With GFN1-xTB (tight binding), we obtain for a N substitutional on S (site 4 of 4) in orthorhombic Mo3NbS8 (Imm2, #44) (12.5% N-doped) (remark: doubtful: the average over energy may be far from the value at the Fermi level itself, and can even change the other way) an average DOS within approximately ±0.4 eV of the Fermi level of 0.260 states/eV per atom.

Calculations on Ti substituting for Ta in TaCrAlC (P-3m1) (25% Ti) with GGA-PBEsol (remark: doubtful: the average over energy may be far from the value at the Fermi level itself, and can even change the other way) yield an average DOS within approximately ±0.4 eV of the Fermi level of 0.566 states/eV per atom.

With GGA-PBEsol, we obtain for rhombohedral Mn2OS (R-3m, #166) (remark: not the ground state) an average DOS within approximately ±0.4 eV of the Fermi level of 0.567 states/eV per atom, a spin polarization near the Fermi level of -3.72 % and a largest on-site spin moment of 3.765 Bohr magnetons.

With optB88-vdW, we obtain for tetragonal CuO2Sn (P4mm, #99) (remark: doubtful) an average DOS within approximately ±0.4 eV of the Fermi level of 0.380 states/eV per atom.

Calculations on an O substitutional on C (site 3 of 3) in monoclinic C5Nb6 (20% O-doped) with AM05 yield an average DOS within approximately ±0.4 eV of the Fermi level of 0.447 states/eV per atom.

Calculations on a neutral vacant Nb site in monoclinic C3NbTaTi (Cm, #8) (24-atom simulation cell, +0.75% equibiaxial strain parallel to (10-10)) with DFT-LDA yield an average DOS within approximately ±0.4 eV of the Fermi level of 0.254 states/eV per atom.

With r2SCAN+rVV10, we obtain for a P substitutional on Se in monoclinic S2Se2SnZr (P2/m, #10) (25% P-doped) (remark: doubtful) an average DOS within approximately ±0.4 eV of the Fermi level of 0.320 states/eV per atom.

Calculations on trigonal C4Si2TaTi (P3m1, #156) with GGA-PBE yield an average DOS within approximately ±0.4 eV of the Fermi level of 0.229 states/eV per atom.

With GGA-PBEsol, we obtain for MnP-type palladium monogermanide(010) surface (Pnma, #62) (thickness t = 7.2 Å) an average DOS within approximately ±0.4 eV of the Fermi level of 0.435 states/eV per atom.

Calculations on NiAs-type chromium antimonide(11-20) surface (thickness t = 8.0 Å) with GGA-PBEsol yield an average DOS within approximately ±0.4 eV of the Fermi level of 0.603 states/eV per atom, a spin polarization near the Fermi level of 40.21 % and a largest on-site spin moment of 3.478 Bohr magnetons.

With GGA-PBE, we obtain for orthorhombic CoNi3Si8 (Cmmm, #65) an average DOS within approximately ±0.4 eV of the Fermi level of 0.192 states/eV per atom.

With r²SCAN, we obtain for monoclinic N6Nb4TaZr (Cm, #8) an average DOS within approximately ±0.4 eV of the Fermi level of 0.309 states/eV per atom and an E_mix (ref. TaNb2N3 and ZrNb2N3, both Amm2) of 9.209 meV/atom.

With GGA-PBE, we obtain for a vanadium substitutional on Si (site 3 of 3) in trigonal C2SiTa (P3m1, #156) (substituted fraction x = 1/9) an average DOS within approximately ±0.4 eV of the Fermi level of 0.314 states/eV per atom.

With GGA-PBE, we obtain for the neutral Al self-interstitial in trigonal Al2CHf4N (P-3m1, #164) (supercell of 32 atoms) an average DOS within approximately ±0.4 eV of the Fermi level of 0.332 states/eV per atom.

Calculations on tetragonal AlAsTe2Zr2 (P-4m2, #115) with PBE+D3(BJ) yield an average DOS within approximately ±0.4 eV of the Fermi level of 0.263 states/eV per atom, a VRH shear modulus G of 61.62 GPa, a Young's modulus (Voigt–Reuss–Hill average) of 152.1 GPa, an elastic tensor component C11 of 165.0 GPa, an elastic tensor component C12 of 68.63 GPa and an elastic tensor component C13 of 72.99 GPa.

Calculations on triclinic CSi4 (P1, #1) with DFT-LDA yield an average DOS within approximately ±0.4 eV of the Fermi level of 0.086 states/eV per atom.